DFT results

Compound, Space group, Functional, Result
Tl2HfI2Cl4, "C2/m, no. 12", r2SCAN+rVV10, electron mass (at 7° from the normal to the bc plane) 1.1 m_e; electron mass (along b) 2.9 m_e; electron mass (at 7° from c) 3.7 m_e
ScZr5In2, "Pbam, no. 55", r2SCAN meta-GGA, interband ε2 (0.5 eV) 88; interband ε2 (0.75 eV) 67; interband ε2 (1 eV) 48; interband ε2 (1.25 eV) 37; interband ε2 (1.5 eV) 29; interband ε2 (2 eV) 20
Y2Nb2GeSi, P4mm, r2SCAN meta-GGA, interband ε2 (3 eV) 17; interband ε2 (5 eV) 8.0
NaZnSiO3(OH), "P2_12_12_1, no. 19", r2SCAN meta-GGA, field gradient Vzz (Si) 1.56 ×10²¹ V/m²; field gradient's asymmetry (Si) 0.86
HfMn6GaSn5, "P-6m2, no. 187", r2SCAN meta-GGA, "electrons per atom (filled shells, Ga 4p) 2.6; band centre from the Fermi level (filled shells, Ga 4p) -3.12 eV; electrons per atom (filled shells, Sn 5s) 1.5; band centre from the Fermi level (filled shells, Sn 5s) -7.65 eV; electrons per atom (filled shells, Sn 5p) 3.0; band centre from the Fermi level (filled shells, Sn 5p) -3.40 eV"
C2H5N11O2, "P-1, no. 2", r2SCAN+rVV10, mean Bader charge (C) 1.52 e; mean Bader charge (H) 0.52 e; mean Bader charge (O) -0.46 e; mean Bader charge (N) -0.43 e
Cu2HfTeSe2, "C2/m, no. 12", r2SCAN meta-GGA, mean Bader basin volume (Cu) 14.3 Å³; mean Bader basin volume (Hf) 13.9 Å³; mean Bader basin volume (Te) 35.9 Å³; mean Bader basin volume (Se) 27.4 Å³
rock-salt strontium sulphide, "Fm-3m, no. 225", r2SCAN+rVV10, mean Bader charge (Sr) 1.52 e; mean Bader charge (S) -1.52 e
SrPd2Sn2, "C2/m, no. 12", r2SCAN meta-GGA, volume 24 Å³ per atom
VFe6Si5, "Immm, no. 71", r2SCAN meta-GGA, volume 10 Å³ per atom
Tl4GaBr5, I4/mmm, r2SCAN+rVV10, mean Bader basin volume (Tl) 32.5 Å³; mean Bader basin volume (Ga) 26.0 Å³; mean Bader basin volume (Br) 38.3 Å³
Cs2RbYBr6, "P2_1/c, no. 14", r2SCAN+rVV10, mean Bader basin volume (Cs) 40.7 Å³; mean Bader basin volume (Rb) 27.9 Å³; mean Bader basin volume (Y) 14.6 Å³; mean Bader basin volume (Br) 44.5 Å³